First-principles data

With B3LYP, we obtain for rock-salt MgSe [Fm-3m] a magnetic moment per atom of 0.00 μB/atom. Calculations on Li2Mo3S4 [P1] with HSE06 hybrid DFT yield a theoretical minimum direct band gap of 2.28 eV. Calculations on K2Mg2O3 [P21/c] with r2SCAN meta-GGA yield a bulk modulus B0 of 75 GPa. With the study of a defect (r2SCAN+rVV10, against HSE06's band edges, with one trapped carrier's self-interaction removed), we obtain for Ag at the Zn position (Ag_Zn) in Zn4MgTe5 [P3m1, trigonal] a mid-gap defect formation energy in the most favourable chemical-potential limit of 0.05 eV. With r2SCAN meta-GGA, we obtain for CuYBaSe3 [Cmcm, orthorhombic] a theoretical density of 5.62 g/cm3, a formation energy with respect to competing phases of -60 meV per atom and an atomization energy per atom of 4.79 eV per atom. Calculations on a dilute Zr solute in V2Mo2C3 [C2/m] with r2SCAN meta-GGA yield a Zr solution energy E_sol of -1.16 eV, a ΔH_sol(Zr) at saturation of 0.64 eV and a volume change per Zr solute atom of 4.2 Å³. Calculations on Ni at the Bi position (Ni_Bi) in Bi2SmO4Br [P4/mmm, tetragonal] with r2SCAN, against HSE06's band edges (remark: 4f levels left out) yield a donor level below the CBM of 1.89 eV, an acceptor ionization energy of 1.26 eV and a distance of the deepest charge transition level from the closer band edge of 0.94 eV. Calculations on a neutral S-site vacancy (V_S) in ZrAg2Rb2S4 [C222, orthorhombic] with r2SCAN+rVV10 yield a change in total supercell magnetisation on introducing a vacancy of 0.00 μ_B.